Simulation summary

A neutral vacancy on the Se sublattice (5-fold site) in calcium yttrium selenide (Ca₆YSe₈) in Fm3̄m, No. 225 (30 atoms/cell) was studied in r2SCAN, where its mean radial shift ⟨Δr⟩ of the defect's first neighbours (negative if inward) equals 0.210 Å and its largest displacement of a host atom equals 0.335 Å.
A neutral vacancy on the Te sublattice (site 2 of 2) in CdZnSeTe in I2₁2₁2₁, No. 24 (32 atoms/cell) was studied in HSE06, where its mean radial shift ⟨Δr⟩ of the defect's first neighbours (negative if inward) equals -0.218 Å and its largest displacement of a host atom equals 0.808 Å.
Within r2SCAN, a neutral Nb-on-Ta antisite defect in TaNbCN in P6₃mc, No. 186 (32 atoms/cell) is found to have a mean radial shift ⟨Δr⟩ of the defect's first neighbours (negative if inward) of 0.022 Å and a largest displacement of a host atom of 0.028 Å.
A neutral vacancy on the Si sublattice (10-fold site) in CoNi₃Ge₂Si₂ in Amm2, No. 38 (32 atoms/cell) was studied in r2SCAN, where its mean radial shift ⟨Δr⟩ of the defect's first neighbours (negative if inward) equals 0.059 Å and its largest displacement of a host atom equals 0.247 Å.
Within r2SCAN, a neutral vacancy on the Rh sublattice in Sr₂Rh₃Pt intermetallic in R3̄m, No. 166 (24 atoms/cell) is found to have a mean radial shift ⟨Δr⟩ of the defect's first neighbours (negative if inward) of 0.077 Å and a largest displacement of a host atom of 0.122 Å.
Within r2SCAN, a neutral W-on-Pt antisite in WCoPt in Imm2 (27-atom cell) is found to have a mean radial shift ⟨Δr⟩ of the defect's first neighbours (negative if inward) of -0.021 Å and a largest displacement of a host atom of 0.165 Å.
A neutral Cd vacancy in Mg2CdZnO4 in P4/mmm (32-atom cell) was studied in r2SCAN, where its mean radial shift ⟨Δr⟩ of the defect's first neighbours (negative if inward) equals 0.045 Å and its largest displacement of a host atom equals 0.086 Å.
A neutral Zr-on-Hf antisite (next to 6 Se) in Hf2Zr2S3Se5 in P1 (24-atom cell) was studied in r2SCAN+D3(BJ), where its mean radial shift ⟨Δr⟩ of the defect's first neighbours (negative if inward) equals 0.018 Å and its largest displacement of a host atom equals 0.019 Å.
Within PBEsol, a neutral vacancy on the B sublattice (site 4 of 8) in cobalt nickel boride (Co₇NiB₈) in Pm, No. 6 (32 atoms/cell) is found to have a mean radial shift ⟨Δr⟩ of the defect's first neighbours (negative if inward) of -0.008 Å and a largest displacement of a host atom of 0.094 Å.
A neutral vacancy on the Nb sublattice (next to 1 Ir, 12 Mn and 3 Nb) in Nb₃Mn₈Ir intermetallic in P3m1, No. 156 (36 atoms/cell) was studied in r2SCAN, where its mean radial shift ⟨Δr⟩ of the defect's first neighbours (negative if inward) equals -0.042 Å and its largest displacement of a host atom equals 0.201 Å.
Within r2SCAN, a neutral S vacancy (next to 1 Hg and 3 Zn) in Mg2HgZnS4 in P3m1 (32-atom cell) is found to have a mean radial shift ⟨Δr⟩ of the defect's first neighbours (negative if inward) of -0.154 Å and a largest displacement of a host atom of 1.644 Å.
A neutral Rh-on-Ni antisite defect (site 1 of 3) in CrRh₂Ni₅ intermetallic in Pbam, No. 55 (32 atoms/cell) was studied in r2SCAN, where its mean radial shift ⟨Δr⟩ of the defect's first neighbours (negative if inward) equals 0.030 Å and its largest displacement of a host atom equals 0.059 Å.
Within r2SCAN, a neutral Bi-on-Sc antisite defect (next to 1 As, 2 Bi and 3 Sb) in Sc₄AsSb₂Bi in P2/m, No. 10 (32 atoms/cell) is found to have a mean radial shift ⟨Δr⟩ of the defect's first neighbours (negative if inward) of 0.105 Å and a largest displacement of a host atom of 0.115 Å.
A neutral vacancy on the Y sublattice (20-fold site) in YRh₂Pt intermetallic in C2/m, No. 12 (36 atoms/cell) was studied in r2SCAN, where its mean radial shift ⟨Δr⟩ of the defect's first neighbours (negative if inward) equals -0.025 Å and its largest displacement of a host atom equals 0.182 Å.
Within r2SCAN, a neutral vacancy on the Ta sublattice (4-fold site) in Ta₄SiC₂ in Cmcm, No. 63 (42 atoms/cell) is found to have a mean radial shift ⟨Δr⟩ of the defect's first neighbours (negative if inward) of 0.063 Å and a largest displacement of a host atom of 0.086 Å.
Within PBEsol, a neutral As-on-P antisite defect (site 2 of 2) in Ga₄PAs₃ in Pm, No. 6 (32 atoms/cell) is found to have a mean radial shift ⟨Δr⟩ of the defect's first neighbours (negative if inward) of 0.056 Å and a largest displacement of a host atom of 0.068 Å.
Within HSE06, a neutral vacancy on the O sublattice (site 2 of 3) in cesium rhenium oxide (Cs₃ReO₅) in Cmcm, No. 63 (36 atoms/cell) is found to have a mean radial shift ⟨Δr⟩ of the defect's first neighbours (negative if inward) of 0.166 Å and a largest displacement of a host atom of 0.450 Å.
Within r2SCAN, a neutral vacancy on the Al sublattice (site 4 of 4) in CdAl₄P₄Se in R3m, No. 160 (40 atoms/cell) is found to have a mean radial shift ⟨Δr⟩ of the defect's first neighbours (negative if inward) of 0.177 Å and a largest displacement of a host atom of 0.285 Å.
Within r2SCAN+D3(BJ), a neutral vacancy on the Se sublattice (site 7 of 7) in Hf₄Se₇Te in P3m1, No. 156 (36 atoms/cell) is found to have a mean radial shift ⟨Δr⟩ of the defect's first neighbours (negative if inward) of 0.339 Å and a largest displacement of a host atom of 0.363 Å.
A neutral vacancy on the Se sublattice (next to 3 Hf) in Hf₃TiS₄Se₄ in P3̄m1, No. 164 (36 atoms/cell) was studied in r2SCAN+D3(BJ), where its mean radial shift ⟨Δr⟩ of the defect's first neighbours (negative if inward) equals 0.263 Å and its largest displacement of a host atom equals 0.284 Å.
Within r2SCAN, a neutral Ga vacancy in InGaAl2N4 in I-4 (32-atom cell) (remark: doubtful: the cell, or its vacuum, may be too small for this result) is found to have a mean radial shift ⟨Δr⟩ of the defect's first neighbours (negative if inward) of 0.382 Å and a largest displacement of a host atom of 0.385 Å.
A neutral Ga-on-Sn antisite defect in gold gallium tin antimonide (Au₇GaSn₂Sb₂) in I4/mmm, No. 139 (24 atoms/cell) was studied in r2SCAN, where its mean radial shift ⟨Δr⟩ of the defect's first neighbours (negative if inward) equals -0.104 Å and its largest displacement of a host atom equals 0.211 Å.
Within r2SCAN, a neutral Ru-on-Zr antisite in ScZrRu2 in Fm-3m (32-atom cell) is found to have a mean radial shift ⟨Δr⟩ of the defect's first neighbours (negative if inward) of -0.062 Å and a largest displacement of a host atom of 0.062 Å.
Within r2SCAN, a neutral vacancy on the Ga sublattice (next to 8 Ga and 4 Hf) in HfZrGa₆ intermetallic in P4/mmm, No. 123 (32 atoms/cell) is found to have a mean radial shift ⟨Δr⟩ of the defect's first neighbours (negative if inward) of -0.064 Å and a largest displacement of a host atom of 0.122 Å.